Relaxed structures from a DFT study of a neutral O atom on P's site in H-covered GaP(001)-2×2

They can include metastable forms and reference structures, such as a clean host or a free molecule. Learned potentials proposed many of the starting structures, and made any amorphous part.

A slab (Ga56H16OP63, net moment 1 μB), relaxed in r2SCAN+rVV10 with the first 28 atoms held:
136
Lattice="10.8736 0 0 0 10.8736 0 0 0 32.5" pbc="T T F"
H 0.59 0.59 6
H 6.027 0.59 6
H 2.128 2.128 6
H 7.565 2.128 6
H 4.846 4.846 6
H 10.283 4.846 6
H 0.59 6.027 6
H 6.027 6.027 6
H 2.128 7.565 6
H 7.565 7.565 6
H 4.846 10.283 6
H 10.283 10.283 6
P 1.359 1.359 6.929
P 6.796 1.359 6.929
P 4.078 4.078 6.929
P 9.514 4.078 6.929
P 1.359 6.796 6.929
P 6.796 6.796 6.929
P 4.078 9.514 6.929
P 9.514 9.514 6.929
Ga 2.718 0 8.288
Ga 8.155 0 8.288
Ga 0 2.718 8.288
Ga 5.437 2.718 8.288
Ga 2.718 5.437 8.288
Ga 8.155 5.437 8.288
Ga 0 8.155 8.288
Ga 5.437 8.155 8.288
P 4.071 1.391 9.646
P 9.505 1.394 9.646
P 1.391 4.071 9.646
P 6.831 4.068 9.646
P 4.068 6.831 9.646
P 9.508 6.827 9.646
P 1.394 9.505 9.646
P 6.827 9.508 9.646
Ga 0.028 0.027 10.975
Ga 5.465 0.028 10.987
Ga 2.776 2.776 11.028
Ga 8.213 2.775 11.038
Ga 0.027 5.464 10.987
Ga 5.464 5.465 10.974
Ga 2.775 8.213 11.039
Ga 8.212 8.212 11.028
P 1.393 1.393 12.339
P 6.828 6.829 12.34
P 6.831 1.393 12.357
P 4.129 4.13 12.375
P 9.565 4.127 12.392
P 1.393 6.83 12.357
P 4.128 9.565 12.391
P 9.565 9.565 12.374
Ga 8.198 0.04 13.725
Ga 2.747 0.055 13.725
Ga 0.054 2.745 13.725
Ga 5.479 2.761 13.724
Ga 2.76 5.479 13.725
Ga 8.182 5.488 13.724
Ga 0.039 8.196 13.725
Ga 5.488 8.183 13.725
P 4.107 1.416 15.082
P 9.565 1.39 15.086
P 1.414 4.105 15.082
P 6.831 4.125 15.087
P 4.123 6.832 15.087
P 9.54 6.848 15.082
P 6.85 9.541 15.082
P 1.391 9.564 15.083
Ga 5.478 0.041 16.405
Ga 8.202 2.758 16.42
Ga 0.037 5.474 16.405
Ga 2.757 8.203 16.421
Ga 0.041 0.037 16.473
Ga 2.765 2.765 16.475
Ga 5.475 5.477 16.468
Ga 8.195 8.195 16.475
P 1.406 1.4 17.841
P 6.84 1.393 17.759
P 4.121 4.124 17.848
P 9.563 4.116 17.764
P 1.388 6.837 17.755
P 6.832 6.835 17.844
P 4.119 9.568 17.759
P 9.556 9.55 17.846
Ga 2.8 0.025 19.17
Ga 8.167 0.061 19.163
Ga 5.515 2.728 19.156
Ga 0.023 2.787 19.164
Ga 8.226 5.443 19.157
Ga 2.723 5.519 19.155
Ga 0.059 8.155 19.169
Ga 5.439 8.232 19.155
P 4.177 1.374 20.535
P 9.52 1.436 20.513
P 6.895 4.061 20.517
P 1.365 4.17 20.522
P 9.583 6.779 20.535
P 4.048 6.908 20.513
P 1.452 9.504 20.505
P 6.787 9.591 20.522
Ga 0.056 0.026 21.735
Ga 5.468 5.488 21.691
Ga 2.785 2.797 21.771
Ga 8.16 8.171 21.771
Ga 5.493 0.043 22.007
Ga 8.216 2.741 22.005
Ga 0.04 5.463 22.007
Ga 2.737 8.22 22.03
P 1.422 1.399 23.021
P 9.557 9.534 23.022
P 4.151 4.19 23.064
P 6.767 6.805 23.063
P 6.882 1.37 23.437
P 9.586 4.075 23.437
P 1.364 6.837 23.431
P 4.119 9.593 23.431
Ga 5.424 2.896 24.534
Ga 8.06 5.533 24.534
Ga 2.747 0.295 24.6
Ga 0.137 2.524 24.608
Ga 2.943 5.496 24.62
Ga 5.461 8.013 24.62
Ga 10.661 8.209 24.6
Ga 8.432 10.819 24.608
O 6.716 4.24 25.31
P 2.075 3.51 25.702
P 7.446 8.882 25.702
P 0.794 10.162 25.71
P 10.098 0.858 26.025
P 3.713 2.01 25.984
H 6.243 4.714 26.015
P 8.946 7.243 25.985
P 4.357 6.599 26.096
H 1.749 3.824 27.041
H 7.132 9.207 27.041
H 1.123 9.834 27.046

A slab (Ga56H16OP63, net moment 1 μB), relaxed in r2SCAN+rVV10 with the first 28 atoms held:
136
Lattice="10.8736 0 0 0 10.8736 0 0 0 32.5" pbc="T T F"
H 0.59 0.59 6
H 6.027 0.59 6
H 2.128 2.128 6
H 7.565 2.128 6
H 4.846 4.846 6
H 10.283 4.846 6
H 0.59 6.027 6
H 6.027 6.027 6
H 2.128 7.565 6
H 7.565 7.565 6
H 4.846 10.283 6
H 10.283 10.283 6
P 1.359 1.359 6.929
P 6.796 1.359 6.929
P 4.078 4.078 6.929
P 9.514 4.078 6.929
P 1.359 6.796 6.929
P 6.796 6.796 6.929
P 4.078 9.514 6.929
P 9.514 9.514 6.929
Ga 2.718 0 8.288
Ga 8.155 0 8.288
Ga 0 2.718 8.288
Ga 5.437 2.718 8.288
Ga 2.718 5.437 8.288
Ga 8.155 5.437 8.288
Ga 0 8.155 8.288
Ga 5.437 8.155 8.288
P 4.071 1.391 9.646
P 9.505 1.394 9.646
P 1.391 4.071 9.646
P 6.831 4.068 9.646
P 4.068 6.83 9.646
P 9.508 6.827 9.646
P 1.394 9.505 9.646
P 6.827 9.508 9.646
Ga 0.028 0.028 10.975
Ga 5.464 0.027 10.986
Ga 2.776 2.776 11.028
Ga 8.213 2.776 11.039
Ga 0.028 5.465 10.986
Ga 5.465 5.464 10.975
Ga 2.775 8.213 11.038
Ga 8.212 8.212 11.028
P 1.393 1.393 12.339
P 6.829 6.828 12.341
P 6.83 1.392 12.357
P 4.129 4.128 12.375
P 9.566 4.128 12.391
P 1.393 6.831 12.357
P 4.127 9.565 12.391
P 9.564 9.565 12.374
Ga 8.196 0.04 13.725
Ga 2.746 0.055 13.725
Ga 0.054 2.747 13.725
Ga 5.479 2.758 13.726
Ga 2.761 5.48 13.724
Ga 8.185 5.489 13.725
Ga 0.039 8.197 13.725
Ga 5.488 8.182 13.724
P 4.105 1.414 15.085
P 9.564 1.391 15.083
P 1.415 4.107 15.081
P 6.833 4.123 15.085
P 4.124 6.831 15.087
P 9.542 6.85 15.085
P 6.848 9.541 15.081
P 1.39 9.565 15.083
Ga 5.475 0.035 16.408
Ga 8.203 2.758 16.42
Ga 0.043 5.477 16.408
Ga 2.757 8.203 16.419
Ga 0.039 0.04 16.471
Ga 2.763 2.767 16.476
Ga 5.478 5.474 16.464
Ga 8.193 8.198 16.476
P 1.399 1.404 17.841
P 6.837 1.391 17.756
P 4.125 4.124 17.846
P 9.565 4.119 17.761
P 1.395 6.841 17.761
P 6.832 6.831 17.841
P 4.115 9.561 17.765
P 9.552 9.557 17.845
Ga 2.791 0.027 19.165
Ga 8.162 0.067 19.168
Ga 5.512 2.722 19.155
Ga 0.018 2.792 19.168
Ga 8.232 5.446 19.155
Ga 2.74 5.523 19.159
Ga 0.058 8.163 19.164
Ga 5.434 8.215 19.159
P 4.172 1.365 20.53
P 9.5 1.456 20.521
P 6.899 4.057 20.505
P 1.376 4.177 20.513
P 9.591 6.785 20.53
P 4.06 6.896 20.545
P 1.438 9.518 20.503
P 6.779 9.58 20.513
Ga 0.036 0.046 21.731
Ga 5.497 5.458 21.716
Ga 2.784 2.794 21.763
Ga 8.162 8.172 21.763
Ga 5.476 0.016 21.997
Ga 8.194 2.762 22.028
Ga 0.066 5.48 21.997
Ga 2.722 8.235 22.026
P 1.398 1.425 23.013
P 9.532 9.558 23.013
P 4.163 4.157 23.078
P 6.799 6.793 23.077
P 6.832 1.355 23.417
P 9.601 4.124 23.418
P 1.362 6.867 23.44
P 4.089 9.594 23.44
Ga 2.677 0.284 24.591
Ga 0.138 2.589 24.594
Ga 5.302 2.747 24.596
Ga 3.049 5.594 24.582
Ga 8.208 5.654 24.596
Ga 5.362 7.907 24.582
Ga 10.672 8.279 24.591
Ga 8.367 10.818 24.594
O 4.227 6.729 25.378
P 2.095 3.593 25.717
P 7.363 8.86 25.717
P 0.75 10.206 25.699
P 6.702 4.254 25.76
P 10.056 0.901 25.996
P 3.594 1.95 26.015
P 9.006 7.362 26.015
H 5.856 5.1 26.519
H 1.084 9.873 27.033
H 1.723 3.844 27.059
H 7.112 9.233 27.059

A slab (Ga56H16OP63, net moment 1 μB), relaxed in r2SCAN+rVV10 with the first 28 atoms held:
136
Lattice="10.8736 0 0 0 10.8736 0 0 0 32.5" pbc="T T F"
H 0.59 0.59 6
H 6.027 0.59 6
H 2.128 2.128 6
H 7.565 2.128 6
H 4.846 4.846 6
H 10.283 4.846 6
H 0.59 6.027 6
H 6.027 6.027 6
H 2.128 7.565 6
H 7.565 7.565 6
H 4.846 10.283 6
H 10.283 10.283 6
P 1.359 1.359 6.929
P 6.796 1.359 6.929
P 4.078 4.078 6.929
P 9.514 4.078 6.929
P 1.359 6.796 6.929
P 6.796 6.796 6.929
P 4.078 9.514 6.929
P 9.514 9.514 6.929
Ga 2.718 0 8.288
Ga 8.155 0 8.288
Ga 0 2.718 8.288
Ga 5.437 2.718 8.288
Ga 2.718 5.437 8.288
Ga 8.155 5.437 8.288
Ga 0 8.155 8.288
Ga 5.437 8.155 8.288
P 4.071 1.391 9.646
P 9.505 1.393 9.646
P 1.391 4.071 9.646
P 6.83 4.068 9.646
P 4.068 6.83 9.646
P 9.508 6.827 9.646
P 1.393 9.505 9.646
P 6.828 9.508 9.646
Ga 0.027 0.027 10.975
Ga 5.465 0.027 10.986
Ga 2.777 2.777 11.029
Ga 8.212 2.775 11.038
Ga 0.028 5.465 10.986
Ga 5.463 5.463 10.976
Ga 2.775 8.212 11.038
Ga 8.213 8.213 11.028
P 1.393 1.394 12.338
P 6.829 6.829 12.338
P 6.831 1.392 12.357
P 4.128 4.128 12.381
P 9.565 4.128 12.389
P 1.392 6.831 12.357
P 4.128 9.565 12.389
P 9.565 9.565 12.376
Ga 8.197 0.041 13.728
Ga 2.747 0.055 13.721
Ga 0.054 2.747 13.722
Ga 5.481 2.756 13.728
Ga 2.756 5.481 13.728
Ga 8.183 5.49 13.722
Ga 0.04 8.196 13.728
Ga 5.489 8.182 13.721
P 4.107 1.407 15.085
P 9.567 1.394 15.084
P 1.406 4.107 15.084
P 6.835 4.125 15.085
P 4.125 6.834 15.085
P 9.539 6.848 15.084
P 6.848 9.539 15.082
P 1.394 9.567 15.082
Ga 5.473 0.027 16.414
Ga 8.211 2.766 16.422
Ga 0.026 5.472 16.415
Ga 2.765 8.211 16.42
Ga 0.044 0.042 16.469
Ga 2.764 2.766 16.468
Ga 5.474 5.472 16.462
Ga 8.193 8.195 16.475
P 6.837 1.398 17.742
P 1.398 6.838 17.742
P 1.408 1.408 17.839
P 4.12 4.12 17.842
P 9.557 4.12 17.792
P 6.828 6.828 17.839
P 4.12 9.557 17.788
P 9.556 9.557 17.837
Ga 8.165 0.077 19.143
Ga 5.514 2.718 19.146
Ga 2.723 5.519 19.146
Ga 0.072 8.16 19.143
Ga 2.801 0.05 19.178
Ga 0.046 2.796 19.18
Ga 8.191 5.442 19.18
Ga 5.436 8.187 19.178
P 9.507 1.459 20.499
P 6.833 4.06 20.548
P 1.406 4.178 20.548
P 9.604 6.78 20.499
P 1.453 9.514 20.486
P 6.785 9.597 20.486
P 4.185 1.396 20.559
P 4.052 6.842 20.559
Ga 0.056 0.053 21.694
Ga 8.182 8.185 21.694
Ga 2.886 2.886 21.831
Ga 5.352 5.352 21.831
Ga 5.502 0.022 21.992
Ga 8.194 2.758 21.991
Ga 0.044 5.479 21.991
Ga 2.736 8.216 21.992
O 4.117 4.12 22.94
P 1.433 1.438 22.962
P 6.804 6.8 22.961
P 9.556 9.556 22.981
P 6.836 1.403 23.397
P 9.556 4.119 23.421
P 1.401 6.834 23.397
P 4.119 9.556 23.42
Ga 5.177 2.906 24.279
Ga 3.06 5.331 24.279
Ga 2.691 0.256 24.53
Ga 0.103 2.541 24.536
Ga 8.134 5.696 24.535
Ga 5.547 7.982 24.53
Ga 10.695 8.257 24.56
Ga 8.416 10.854 24.56
P 2.081 3.516 25.512
P 6.156 4.721 25.511
P 7.462 8.917 25.668
P 0.776 10.194 25.668
P 3.654 1.985 25.825
P 4.583 6.252 25.825
P 10.086 0.893 25.979
P 9.025 7.344 25.979
H 1.866 4.019 26.817
H 6.37 4.219 26.817
H 7.117 9.241 27.001
H 1.121 9.87 27.001

A slab (Ga56H16OP63, net moment 1 μB), relaxed in r2SCAN+rVV10 with the first 28 atoms held:
136
Lattice="10.8736 0 0 0 10.8736 0 0 0 32.5" pbc="T T F"
H 0.59 0.59 6
H 6.027 0.59 6
H 2.128 2.128 6
H 7.565 2.128 6
H 4.846 4.846 6
H 10.283 4.846 6
H 0.59 6.027 6
H 6.027 6.027 6
H 2.128 7.565 6
H 7.565 7.565 6
H 4.846 10.283 6
H 10.283 10.283 6
P 1.359 1.359 6.929
P 6.796 1.359 6.929
P 4.078 4.078 6.929
P 9.514 4.078 6.929
P 1.359 6.796 6.929
P 6.796 6.796 6.929
P 4.078 9.514 6.929
P 9.514 9.514 6.929
Ga 2.718 0 8.288
Ga 8.155 0 8.288
Ga 0 2.718 8.288
Ga 5.437 2.718 8.288
Ga 2.718 5.437 8.288
Ga 8.155 5.437 8.288
Ga 0 8.155 8.288
Ga 5.437 8.155 8.288
P 4.072 1.391 9.647
P 9.505 1.393 9.646
P 1.391 4.072 9.646
P 6.829 4.068 9.646
P 4.067 6.83 9.646
P 9.508 6.827 9.646
P 1.394 9.505 9.646
P 6.828 9.508 9.645
Ga 0.028 0.027 10.975
Ga 5.465 0.027 10.986
Ga 2.777 2.779 11.029
Ga 8.212 2.775 11.038
Ga 0.028 5.464 10.986
Ga 5.461 5.463 10.976
Ga 2.775 8.212 11.038
Ga 8.213 8.212 11.027
P 1.394 1.394 12.336
P 6.828 6.829 12.336
P 6.832 1.391 12.358
P 4.126 4.131 12.383
P 9.565 4.127 12.389
P 1.392 6.831 12.357
P 4.129 9.565 12.389
P 9.566 9.564 12.375
Ga 8.198 0.039 13.728
Ga 2.749 0.056 13.72
Ga 0.055 2.746 13.722
Ga 5.48 2.757 13.726
Ga 2.754 5.483 13.734
Ga 8.181 5.489 13.72
Ga 0.041 8.195 13.727
Ga 5.49 8.181 13.721
P 4.108 1.41 15.084
P 9.57 1.391 15.083
P 1.403 4.107 15.088
P 6.834 4.124 15.083
P 4.126 6.838 15.09
P 9.536 6.847 15.08
P 6.85 9.536 15.082
P 1.395 9.569 15.079
Ga 5.478 0.03 16.409
Ga 8.208 2.761 16.416
Ga 0.017 5.471 16.415
Ga 2.767 8.222 16.421
Ga 0.047 0.039 16.471
Ga 2.764 2.765 16.47
Ga 5.474 5.471 16.463
Ga 8.196 8.192 16.477
P 6.849 1.388 17.743
P 1.392 6.845 17.728
P 1.408 1.405 17.841
P 4.123 4.116 17.842
P 9.541 4.116 17.79
P 6.829 6.826 17.841
P 4.123 9.575 17.789
P 9.558 9.555 17.84
Ga 5.525 2.708 19.139
Ga 2.715 5.526 19.125
Ga 0.074 8.16 19.145
Ga 2.809 0.062 19.195
Ga 8.174 0.07 19.159
Ga 0.025 2.782 19.17
Ga 8.181 5.433 19.192
Ga 5.449 8.211 19.166
P 9.508 1.453 20.521
P 1.377 4.183 20.505
P 9.605 6.768 20.492
P 4.042 6.875 20.512
P 1.462 9.514 20.485
P 6.789 9.598 20.503
P 4.208 1.411 20.581
P 6.823 4.035 20.566
Ga 0.089 0.062 21.704
Ga 8.18 8.158 21.695
Ga 2.896 2.951 21.783
Ga 5.299 5.357 21.767
Ga 5.513 0.026 22.029
Ga 8.185 2.741 22.033
Ga 0.042 5.464 21.984
Ga 2.742 8.21 21.992
O 3.932 4.328 22.71
P 1.497 1.457 22.972
P 6.791 6.752 22.953
P 9.612 9.499 22.967
P 9.574 4.096 23.425
P 1.437 6.784 23.38
P 4.134 9.534 23.424
P 6.875 1.351 23.46
Ga 3.109 5.236 24.218
Ga 2.727 0.234 24.548
Ga 0.125 2.514 24.55
Ga 8.118 5.641 24.528
Ga 5.56 7.948 24.529
Ga 8.459 10.796 24.526
Ga 10.734 8.195 24.557
Ga 5.74 2.348 25.356
P 2.128 3.471 25.492
P 0.803 10.141 25.643
P 6.218 4.687 25.677
P 7.491 8.876 25.653
P 4.57 6.202 25.765
P 9.042 7.291 25.95
P 10.11 0.835 25.964
P 3.55 1.846 26.056
H 1.927 4.125 26.731
H 6.583 4.666 27.043
H 7.161 9.213 26.986
H 1.17 9.832 26.973

A slab (Ga56H16OP63, net moment 1 μB), relaxed in r2SCAN+rVV10 with the first 28 atoms held:
136
Lattice="10.8736 0 0 0 10.8736 0 0 0 32.5" pbc="T T F"
H 0.59 0.59 6
H 6.027 0.59 6
H 2.128 2.128 6
H 7.565 2.128 6
H 4.846 4.846 6
H 10.283 4.846 6
H 0.59 6.027 6
H 6.027 6.027 6
H 2.128 7.565 6
H 7.565 7.565 6
H 4.846 10.283 6
H 10.283 10.283 6
P 1.359 1.359 6.929
P 6.796 1.359 6.929
P 4.078 4.078 6.929
P 9.514 4.078 6.929
P 1.359 6.796 6.929
P 6.796 6.796 6.929
P 4.078 9.514 6.929
P 9.514 9.514 6.929
Ga 2.718 0 8.288
Ga 8.155 0 8.288
Ga 0 2.718 8.288
Ga 5.437 2.718 8.288
Ga 2.718 5.437 8.288
Ga 8.155 5.437 8.288
Ga 0 8.155 8.288
Ga 5.437 8.155 8.288
P 4.072 1.39 9.646
P 9.504 1.394 9.647
P 1.39 4.072 9.646
P 6.831 4.067 9.646
P 4.068 6.831 9.646
P 9.509 6.827 9.646
P 1.394 9.504 9.646
P 6.827 9.509 9.646
Ga 0.027 0.026 10.974
Ga 5.465 0.03 10.988
Ga 2.775 2.775 11.026
Ga 8.21 2.775 11.04
Ga 0.028 5.464 10.988
Ga 5.465 5.465 10.973
Ga 2.776 8.212 11.04
Ga 8.214 8.213 11.026
P 1.393 1.392 12.336
P 6.831 6.829 12.336
P 6.827 1.396 12.364
P 4.127 4.13 12.371
P 9.564 4.126 12.392
P 1.394 6.829 12.36
P 4.13 9.565 12.392
P 9.566 9.564 12.374
Ga 8.197 0.04 13.725
Ga 2.747 0.054 13.723
Ga 0.053 2.742 13.722
Ga 5.47 2.767 13.73
Ga 2.762 5.475 13.727
Ga 8.183 5.491 13.723
Ga 0.041 8.196 13.727
Ga 5.495 8.183 13.722
P 4.095 1.418 15.087
P 9.566 1.388 15.085
P 1.412 4.1 15.08
P 6.823 4.137 15.086
P 4.133 6.83 15.082
P 9.542 6.846 15.085
P 6.854 9.539 15.084
P 1.396 9.564 15.083
Ga 5.476 0.044 16.397
Ga 8.193 2.763 16.404
Ga 0.041 5.468 16.405
Ga 2.769 8.198 16.412
Ga 0.042 0.032 16.473
Ga 2.743 2.758 16.488
Ga 5.481 5.493 16.483
Ga 8.204 8.196 16.481
P 6.844 1.392 17.743
P 1.406 6.831 17.743
P 4.116 4.123 17.838
P 9.546 4.118 17.751
P 4.122 9.568 17.751
P 1.374 1.397 17.867
P 6.841 6.858 17.87
P 9.576 9.537 17.854
Ga 8.181 0.063 19.142
Ga 5.508 2.726 19.13
Ga 10.821 2.776 19.182
Ga 2.729 5.515 19.154
Ga 8.25 5.458 19.167
Ga 0.096 8.137 19.176
Ga 5.458 8.285 19.18
Ga 2.78 10.868 19.162
P 4.168 1.353 20.488
P 6.891 4.06 20.482
P 1.318 4.163 20.479
P 4.077 6.919 20.491
P 1.46 9.487 20.538
P 9.448 1.419 20.576
P 9.627 6.777 20.552
P 6.823 9.66 20.559
Ga 2.72 2.747 21.661
Ga 5.51 5.509 21.657
Ga 0.026 0.002 21.755
Ga 8.231 8.222 21.758
Ga 5.574 0.213 22.036
Ga 0.039 5.401 22.04
Ga 2.818 8.21 22.034
Ga 8.005 2.666 22.057
P 4.084 4.163 22.865
P 1.45 1.334 22.994
O 6.5 1.716 22.952
P 6.918 6.783 22.994
P 9.568 9.548 23.109
P 4.291 9.556 23.448
P 9.547 3.948 23.469
P 1.452 6.786 23.453
Ga 5.346 2.754 24.191
Ga 2.793 0.17 24.531
Ga 0.191 2.427 24.628
Ga 3.04 5.364 24.556
Ga 8.229 5.606 24.563
Ga 5.672 7.915 24.605
Ga 10.77 8.194 24.61
Ga 8.516 10.78 24.84
P 6.291 4.593 25.524
P 2.19 3.387 25.639
P 0.945 10.075 25.723
P 3.826 1.844 25.806
P 7.597 8.768 25.811
P 4.755 6.181 25.954
P 9.164 7.187 26.034
P 10.296 0.777 26.152
H 6.557 4.11 26.826
H 1.96 3.675 27.004
H 1.371 9.701 27.019
H 7.216 8.996 27.153

A slab (Ga56H16OP63, net moment 1 μB), relaxed in r2SCAN+rVV10 with the first 28 atoms held:
136
Lattice="10.8736 0 0 0 10.8736 0 0 0 32.5" pbc="T T F"
H 0.59 0.59 6
H 6.027 0.59 6
H 2.128 2.128 6
H 7.565 2.128 6
H 4.846 4.846 6
H 10.283 4.846 6
H 0.59 6.027 6
H 6.027 6.027 6
H 2.128 7.565 6
H 7.565 7.565 6
H 4.846 10.283 6
H 10.283 10.283 6
P 1.359 1.359 6.929
P 6.796 1.359 6.929
P 4.078 4.078 6.929
P 9.514 4.078 6.929
P 1.359 6.796 6.929
P 6.796 6.796 6.929
P 4.078 9.514 6.929
P 9.514 9.514 6.929
Ga 2.718 0 8.288
Ga 8.155 0 8.288
Ga 0 2.718 8.288
Ga 5.437 2.718 8.288
Ga 2.718 5.437 8.288
Ga 8.155 5.437 8.288
Ga 0 8.155 8.288
Ga 5.437 8.155 8.288
P 4.072 1.39 9.647
P 9.504 1.394 9.646
P 1.39 4.072 9.646
P 6.83 4.067 9.646
P 4.067 6.831 9.646
P 9.508 6.827 9.646
P 1.394 9.504 9.646
P 6.827 9.509 9.646
Ga 0.028 0.028 10.973
Ga 5.467 0.028 10.989
Ga 2.776 2.777 11.026
Ga 8.212 2.774 11.04
Ga 0.027 5.465 10.988
Ga 5.463 5.464 10.974
Ga 2.775 8.213 11.04
Ga 8.212 8.212 11.026
P 1.393 1.394 12.336
P 6.828 6.83 12.336
P 6.833 1.39 12.364
P 4.127 4.129 12.374
P 9.563 4.127 12.392
P 1.392 6.831 12.36
P 4.129 9.566 12.392
P 9.566 9.563 12.371
Ga 8.204 0.033 13.73
Ga 2.747 0.058 13.722
Ga 0.053 2.745 13.723
Ga 5.477 2.761 13.725
Ga 2.759 5.478 13.727
Ga 8.179 5.49 13.722
Ga 0.038 8.198 13.727
Ga 5.491 8.183 13.723
P 4.103 1.417 15.085
P 9.574 1.387 15.087
P 1.409 4.105 15.083
P 6.825 4.13 15.084
P 4.127 6.832 15.085
P 9.537 6.849 15.081
P 6.855 9.532 15.086
P 1.393 9.569 15.08
Ga 5.482 0.038 16.398
Ga 8.198 2.757 16.404
Ga 0.032 5.476 16.405
Ga 2.76 8.206 16.412
Ga 0.058 0.043 16.483
Ga 2.759 2.769 16.479
Ga 5.47 5.479 16.475
Ga 8.193 8.182 16.489
P 6.828 1.407 17.743
P 1.393 6.841 17.744
P 9.555 4.108 17.751
P 4.131 9.558 17.751
P 9.56 9.553 17.837
P 1.426 1.403 17.867
P 4.1 4.139 17.854
P 6.832 6.814 17.869
Ga 8.166 0.075 19.13
Ga 5.494 2.737 19.143
Ga 2.854 0.026 19.182
Ga 0.021 2.807 19.162
Ga 8.216 5.39 19.18
Ga 2.705 5.537 19.176
Ga 0.072 8.16 19.154
Ga 5.424 8.216 19.167
P 9.506 1.449 20.487
P 1.342 4.187 20.538
P 9.597 6.756 20.491
P 1.484 9.511 20.479
P 6.784 9.614 20.482
P 4.226 1.382 20.576
P 6.852 4.014 20.559
P 4.048 6.898 20.552
Ga 0.081 0.054 21.66
Ga 8.165 8.165 21.658
Ga 2.776 2.8 21.757
Ga 5.443 5.452 21.757
Ga 8.101 2.589 22.036
Ga 10.857 5.464 22.034
Ga 2.762 8.274 22.041
Ga 5.67 0.135 22.057
P 9.591 9.511 22.864
O 7.174 1.086 22.953
P 1.351 1.467 22.994
P 6.757 6.891 22.995
P 4.107 4.126 23.11
P 9.383 4.119 23.448
P 1.349 6.888 23.453
P 4.128 9.727 23.469
Ga 8.329 0.047 24.19
Ga 0.008 2.631 24.531
Ga 2.61 0.374 24.628
Ga 2.905 5.481 24.61
Ga 8.002 5.759 24.605
Ga 5.446 8.069 24.563
Ga 10.634 8.311 24.556
Ga 5.159 2.895 24.842
P 7.384 9.081 25.524
P 0.611 10.287 25.639
P 1.857 3.599 25.722
P 9.849 0.957 25.806
P 6.077 4.907 25.813
P 4.51 6.488 26.034
P 8.919 7.494 25.954
P 3.378 2.024 26.152
H 7.117 9.565 26.825
H 1.43 3.973 27.018
H 0.841 10 27.004
H 6.459 4.68 27.155

A slab (Ga56H16OP63, net moment 1 μB), relaxed in r2SCAN+rVV10 with the first 28 atoms held:
136
Lattice="10.8736 0 0 0 10.8736 0 0 0 32.5" pbc="T T F"
H 0.59 0.59 6
H 6.027 0.59 6
H 2.128 2.128 6
H 7.565 2.128 6
H 4.846 4.846 6
H 10.283 4.846 6
H 0.59 6.027 6
H 6.027 6.027 6
H 2.128 7.565 6
H 7.565 7.565 6
H 4.846 10.283 6
H 10.283 10.283 6
P 1.359 1.359 6.929
P 6.796 1.359 6.929
P 4.078 4.078 6.929
P 9.514 4.078 6.929
P 1.359 6.796 6.929
P 6.796 6.796 6.929
P 4.078 9.514 6.929
P 9.514 9.514 6.929
Ga 2.718 0 8.288
Ga 8.155 0 8.288
Ga 0 2.718 8.288
Ga 5.437 2.718 8.288
Ga 2.718 5.437 8.288
Ga 8.155 5.437 8.288
Ga 0 8.155 8.288
Ga 5.437 8.155 8.288
P 4.072 1.391 9.645
P 9.506 1.393 9.647
P 1.391 4.07 9.644
P 4.067 6.831 9.646
P 9.508 6.826 9.645
P 1.394 9.504 9.647
P 6.828 9.507 9.645
P 6.827 4.071 9.65
Ga 0.029 0.026 10.977
Ga 5.467 0.029 10.984
Ga 2.777 2.775 11.026
Ga 8.212 2.776 11.037
Ga 0.026 5.461 10.984
Ga 5.46 5.469 10.983
Ga 2.777 8.211 11.04
Ga 8.213 8.211 11.026
P 1.398 1.392 12.34
P 6.829 6.838 12.345
P 6.833 1.392 12.356
P 4.119 4.129 12.379
P 9.566 4.125 12.391
P 1.39 6.827 12.353
P 4.131 9.568 12.388
P 9.566 9.56 12.374
Ga 8.201 0.038 13.724
Ga 2.754 0.053 13.724
Ga 0.056 2.742 13.724
Ga 5.479 2.761 13.719
Ga 2.741 5.473 13.732
Ga 8.182 5.489 13.719
Ga 0.041 8.189 13.724
Ga 5.495 8.203 13.732
P 4.11 1.418 15.083
P 9.58 1.376 15.082
P 1.388 4.104 15.104
P 6.835 4.121 15.075
P 4.122 6.833 15.063
P 9.538 6.845 15.083
P 1.397 9.559 15.075
P 6.852 9.568 15.104
Ga 5.489 0.084 16.442
Ga 8.214 2.747 16.395
Ga 5.469 5.483 16.438
Ga 10.868 5.463 16.442
Ga 2.765 8.196 16.404
Ga 0.056 0.022 16.479
Ga 2.757 2.753 16.472
Ga 8.208 8.203 16.472
P 1.399 6.823 17.734
P 4.134 9.558 17.738
P 1.413 1.389 17.85
P 6.865 1.459 17.805
P 4.117 4.133 17.815
P 9.498 4.091 17.809
P 6.823 6.839 17.811
P 9.567 9.543 17.854
Ga 2.731 5.508 19.134
Ga 5.45 8.224 19.134
Ga 2.852 0.022 19.153
Ga 8.19 0.076 19.169
Ga 0.009 2.765 19.169
Ga 5.599 2.91 19.179
Ga 8.046 5.359 19.179
Ga 0.062 8.102 19.153
O 6.591 4.366 20.066
P 4.298 1.376 20.495
P 9.531 1.425 20.541
P 1.39 4.129 20.492
P 9.581 6.659 20.495
P 4.12 6.836 20.482
P 1.504 9.452 20.479
P 6.828 9.566 20.492
Ga 5.635 5.322 21.473
Ga 2.809 2.71 21.689
Ga 8.247 8.148 21.689
Ga 0.098 10.858 21.698
Ga 0.084 5.396 22.01
Ga 2.809 8.148 21.987
Ga 5.56 10.872 22.011
Ga 8.236 2.72 22.084
P 4.289 4.026 22.882
P 6.931 6.668 22.882
P 1.476 1.33 22.985
P 9.626 9.48 22.986
P 1.474 6.762 23.406
P 4.195 9.482 23.407
P 6.926 1.297 23.486
P 9.659 4.03 23.486
Ga 5.358 2.743 24.542
Ga 3.107 5.333 24.455
Ga 8.214 5.599 24.542
Ga 5.623 7.849 24.455
Ga 2.781 0.178 24.552
Ga 0.203 2.461 24.593
Ga 10.778 8.175 24.552
Ga 8.496 10.753 24.594
P 2.163 3.426 25.621
P 7.531 8.793 25.621
P 6.275 4.681 25.655
P 0.862 10.094 25.671
P 4.705 6.252 25.931
P 10.17 0.787 26.006
P 3.706 1.845 25.959
P 9.112 7.25 25.959
H 1.881 3.847 26.941
H 7.109 9.075 26.942
H 6.6 4.357 26.992
H 1.21 9.747 26.998
